When a sheet of Pt2S3Se [C2/m] (1 layer) is calculated with HSE06+D3, the ionization energy is 6.62 eV.

When the (001) surface of YScN2 [I4_1/amd, no. 141] (slab thickness = 13.9 Å) is calculated with HSE06, the calculated smallest direct gap is 1.033 eV.

We ran r2SCAN on Al5NAs3Sb [P1] and found that its calculated electronic gap between occupied and empty levels is 0.000 eV.

We ran HSE06 on the (100) surface of Zr4IrGa [I422] (16.5 Å film) (remark: doubtful: it includes the strain energy of another functional's geometry) and found that its surface energy per unit area is 2.01 J/m².

We ran HSE06 on a neutral gallium-on-arsenic antisite (GaAs) (site 3 of 3) in Ga6PAs5 [P-4m2, no. 115] (cell size N_atoms = 24) and found that its calculated electronic gap between occupied and empty levels is 0.000 eV.

When the (001) surface of YWN2 [Pnma, no. 62] (slab thickness = 10.4 Å) is calculated with HSE06, the calculated band-gap energy is 0.00 eV.

We ran r2SCAN+D4 on an ultrathin sheet of In2S2Se [R-3m, no. 166] (thickness of 2 layers) (remark: doubtful: the cells may differ in a second way, such as a distortion that only some of them made, so their differences needn't come from the stated change) and found that its direction-averaged hole mass mh (harmonic mean) is 1.077 m0.

When a neutral vacancy on the indium sublattice (VIn) (site 7 of 8) in In8N5As3 [P3m1, no. 156] (pure-element reservoirs, 48-atom supercell) is calculated with r2SCAN, the formation energy E_f is 4.09 eV.

When TiFeAs [P-62m, no. 189] is calculated with r2SCAN, the formation energy per atom is -0.57 eV atom⁻¹.

When a neutral vacancy on the tellurium sublattice (VTe) (site 1 of 3) in Y6InTe5 [C2/m, no. 12] (cell size N_atoms = 36) is calculated with HSE06, the DOS within ~0.4 eV of EF is 0.373 states/eV per atom.

When D019 MoRh3 is calculated with PBEsol, the formation energy per atom is -0.28 eV atom⁻¹.

We ran r2SCAN on CaCuGa2Si [C2, no. 5] and found that its a is 5.790 angstrom, its unit cell dimension b is 10.54 angstrom, its cell length c is 4.047 angstrom, its density is 5.095 g/cm3, its average nearest-neighbour interatomic distance is 2.583 angstrom and its mean separation ⟨d⟩ between silicon and its 5 closest neighbors is 2.459 angstrom.

We ran HSE06 on the (10-10) surface of YScPt [P-62m, no. 189] (slab thickness = 18.3 Å) and found that its calculated band-gap energy is 0.00 eV.

We ran HSE06 on Cd substituting for In in Au3In3Sb [R-3] (1 in 12) (remark: doubtful) and found that its DOS within ~0.4 eV of EF is 0.299 states/eV per atom.

When Sb4S2SeTe3 [Cm, no. 8] is calculated with sX-LDA, the calculated smallest direct gap is 0.610 eV and the direction-averaged hole mass mh (harmonic mean) is 1.061 m0.

When tin substituting for silicon (SnSi) (site 2 of 3) in CoSi4 [P3_121, no. 152] (on 1 of 24 sublattice sites) is calculated with HSE06, the substitution energy E_sub is 0.83 eV.

We ran PBEsol on Rb2NaYCl6 [Fm-3m] and found that its density is 2.792 g/cm3, its average nearest-neighbour interatomic distance is 2.832 angstrom, its a is 10.56 angstrom and its mean separation ⟨d⟩ between rubidium and its 12 closest neighbors is 3.735 angstrom.

We ran r2SCAN+D3(BJ) on tin substituting for selenium (SnSe) (site 2 of 2) in 3R-InSe (on 1 of 14 sublattice sites) and found that its cell spin magnetic moment is 0.000 Bohr magnetons and its maximum spin magnetic moment on a single atom is 0.000 Bohr magnetons.

When the (110) surface of Hf2AgCu [P4mm, no. 99] (slab thickness = 7.0 Å) is calculated with r2SCAN, the average nearest-neighbour interatomic distance is 2.737 angstrom, the separation of the film's two opposite outermost atomic planes is 4.831 angstrom and the shortest interatomic distance is 2.627 angstrom.

We ran HSE06 on the (010) surface of Ni2Si [Pmmn, no. 59] (slab thickness = 3.8 Å) and found that its DOS within ~0.2 eV of EF is 0.480 states/eV per atom.

When Sc2Ir3Ga [P-3m1, no. 164] is calculated with PET-MAD-S 1.6 (machine-learned potential), the formation energy per atom is -0.98 eV atom⁻¹.

We ran r2SCAN on a neutral vacancy on the lithium sublattice (VLi) in LiCuAl2Se4 [I-4, no. 82] (cell size N_atoms = 64) (remark: doubtful: the moment doesn't fit the electron count, so bands are partly filled on this k-mesh) and found that its cell spin magnetic moment is 0.751 Bohr magnetons and its maximum spin magnetic moment on a single atom is 0.081 Bohr magnetons.

When Al substituting for Zn (site 1 of 4) in Ti3NbZn8 [P3m1] (1 in 24) is calculated with PBEsol+DMFT, the largest screened d-shell local moment in the paramagnetic phase is 0.784 Bohr magnetons and the max. instantaneous d moment is 1.854 Bohr magnetons.

When Cd4AlGa3As4S4 [R3m, no. 160] is calculated with PBEsol, the single-crystal elastic constant C44 is 24.62 GPa, the maximum zone-centre vibrational frequency of the computational cell is 403.3 cm^-1, the enthalpy of mixing ΔH_mix from the R3m end members CdGaAsS and CdAlAsS is 0.710 meV/atom, the νH is 0.305, the longitudinal sound speed in the polycrystalline material is 4.605 km s⁻¹ and the shear sound speed (polycrystalline) is 2.437 km s⁻¹.

We ran LDA on the (0001) surface of Ag4In [R-3m, no. 166] (slab thickness = 11.7 Å) and found that its WF is 4.90 eV.

We ran PET-OMAD-S (machine-learned potential) on a neutral vacancy on the aluminum sublattice (VAl) in Zr3RhCu2Al3 [P31m, no. 157] (pure-element reservoirs, 27-atom supercell) and found that its formation energy E_f is 2.78 eV.

When AgCdInS3 [Cm, no. 8] is calculated with r2SCAN+D3(BJ)+SOC, the calculated band-gap energy is 0.60 eV.

When Co5Ni2Al7 [P-1] is calculated with PBEsol (remark: doubtful: it relaxed to a cell whose proportions differ from the given one's by over 8%), the DOS within ~0.4 eV of EF is 0.570 states/eV per atom, the spin polarization near the Fermi level is 2.68 % and the maximum spin magnetic moment on a single atom is 0.125 Bohr magnetons.

We ran SG4 on tellurium substituting for phosphorus (TeP) in TiPt5P [P4/mmm, no. 123] (on 1 of 4 sublattice sites) and found that its substitution energy E_sub is 2.75 eV.

We ran PBEsol on bismuth substituting for scandium (BiSc) (site 2 of 2) in Sc3S4 [Cmmm, no. 65] (on 1 of 12 sublattice sites) and found that its DOS within ~0.4 eV of EF is 0.302 states/eV per atom.

We ran WC on HgMgZn2Te4 [Pm, no. 6] and found that its direction-averaged hole mass mh (harmonic mean) is 0.188 m0 and its enthalpy of mixing ΔH_mix from the Pmm2 end members HgZn3Te4 and HgMg3Te4 is 4.249 meV/atom.

When Ag3Cu [R-3m, no. 166] is calculated with vdW-DF3-opt2 (remark: doubtful: it includes the strain energy of another functional's geometry), the formation energy per atom is 0.07 eV atom⁻¹.